Simulation summary

PBEsol run on TaGa3 (I4/mmm, no. 139), +1% equibiaxial strain in (001) (remark: without LO-TO splitting) finished: highest phonon wavenumber at q = 0 (without LO–TO splitting) = 216 cm^-1